Within RPBE//r2SCAN+rVV10, the reaction O-H* + Si2H6 → O-SiH3* + SiH4 (first ligand exchange) on amorphous SiO2 with 4.1 OH per nm² (1.45 nm² cell) (remark: not checked against measurements; one patch of a glass that a learned potential made) is found to have an E_ads of the unreacted molecule (negative = bound) of 0.21 eV, a ΔE_rxn from the separated reactants to the separated products of -0.66 eV, an energy of reaction from isolated reactants to adsorbed products, before any product desorbs of -0.56 eV and an energy required to desorb the gaseous product of -0.11 eV.

Within ωB97M-V//r2SCAN+rVV10, the reaction PH3(g) + H* → PH2* + H2(g) (exchange with a surface group; the two bonds swap partners) at a surface Si atom on Si(001) surface with a 2×1 surface unit cell and H termination (2.36 nm² slab cell) (remark: not checked against measurements) is found to have an E_ads of the unreacted molecule (negative = bound) of -0.29 eV, a ΔE_rxn from the separated reactants to the separated products of -0.21 eV, an energy of reaction from isolated reactants to adsorbed products, before any product desorbs of -0.25 eV and an energy required to desorb the gaseous product of 0.05 eV.

Within HSE06-D3(BJ)//r2SCAN+rVV10, the reaction O-H* + Si(nPr)Cl3 → O-Si(nPr)Cl2* + HCl (first ligand exchange) on hydroxylated alpha-Al2O3 (0001) surface with 15.3 bridging OH groups per square nanometre (1.37 nm² slab cell) (remark: not checked against measurements) is found to have an E_ads of the unreacted molecule (negative = bound) of -0.84 eV, a ΔE_rxn from the separated reactants to the separated products of -0.41 eV, a reaction energy ΔE, separated reactants → separated products, at the most favorable site found of -0.62 eV, an energy of reaction from isolated reactants to adsorbed products, before any product desorbs of -0.90 eV and an energy required to desorb the gaseous product of 0.49 eV.

The etch step (*Ge)2(*GeH)GeH + HF(g) → (*Ge)2GeHF + *GeH2 (HF breaking the Ge-Ge dimer bond) on (100) germanium with a 2×1 dimer reconstruction and every dimer atom singly H-terminated (periodic slab with a lateral area of 1.28 nm²) was studied in rev-vdW-DF2//r2SCAN+rVV10 (remark: not checked against measurements), where its adsorption energy ΔE_ads of the unreacted species (more negative = more strongly bound) equals -0.15 eV and its ΔE_rxn from isolated reactants to product equals -0.27 eV.

Within r2SCAN+rVV10, the reaction Si-H* + SiH2Cl2 → Si-SiH2Cl* + HCl (ligand exchange on a hydrogen-ended surface) on H-terminated Si0.5Ge0.5(100)-(2×1) with one H per dimer atom (1.22 nm² slab cell) (remark: not checked against measurements; one random arrangement of the alloy) is found to have an E_ads of the unreacted molecule (negative = bound) of -0.29 eV, a ΔE_rxn from the separated reactants to the separated products of 0.65 eV, an energy of reaction from isolated reactants to adsorbed products, before any product desorbs of 0.45 eV and an energy required to desorb the gaseous product of 0.21 eV.

Within RPBE//r2SCAN+rVV10, the reaction BH3(g) → BH2* + H* (dissociative adsorption) at the two atoms of one dimer (bare Si and bare Si) on clean Si0.75Ge0.25(001)-2×1, strained to the lattice of Si (−1.0%) (2.36 nm² cell) (remark: not checked against measurements; one random arrangement of the alloy) is found to have an E_ads of the unreacted molecule (negative = bound) of -1.60 eV and an energy of reaction, from isolated reactants to product of -1.55 eV.

The etch step (*N)2(*NH)GeF + HF(g) → (*N)2GeF2···*NH2 (HF adding across the Ge-N back bond (to *NH); Ge in place of the reacting Si atom) on β-Si3N4(0001) (NH2: 6.0 nm⁻², NH: 6.0 nm⁻²) (periodic slab with a lateral area of 1.50 nm²) was studied in r2SCAN+rVV10 (remark: not checked against measurements), where its adsorption energy ΔE_ads of the unreacted species (more negative = more strongly bound) equals -0.78 eV and its ΔE_rxn from isolated reactants to product equals -0.23 eV.

The reaction H(g) + H* → H2(g) (abstraction by a radical) at a surface N adatom on H-covered GaN(0001)-2×2 with N adatoms (1.05 nm² cell) was studied in rev-vdW-DF2//r2SCAN+rVV10 (remark: not checked against measurements), where its E_ads of the unreacted molecule (negative = bound) equals -0.06 eV, its ΔE_rxn from the separated reactants to the separated products equals 0.07 eV, its energy of reaction from isolated reactants to adsorbed products, before any product desorbs equals 0.01 eV and its energy required to desorb the gaseous product equals 0.06 eV.

The reaction H2O(g) → OH* + H* (dissociative adsorption; OH goes to the Al atom and H to the N atom) at two bonded surface atoms (bare Al and bare N) on clean AlN(11-20) (1.07 nm² cell) was studied in rev-vdW-DF2//r2SCAN+rVV10 (remark: not checked against measurements), where its E_ads of the unreacted molecule (negative = bound) equals -1.82 eV and its reaction energy at the most stable site found, from separated reactants to product equals -2.04 eV.

The reaction AlCH3(g) + H* → AlH(CH3)* (insertion in a surface bond) at a surface Si atom at a step's edge on hydrogen-covered (000-1) face of 4H-SiC with bilayer-high surface steps (2.62 nm² slab cell) was studied in ωB97M-V//r2SCAN+rVV10 (remark: not checked against measurements), where its E_ads of the unreacted molecule (negative = bound) equals -0.44 eV and its energy of reaction, from isolated reactants to product equals -1.04 eV.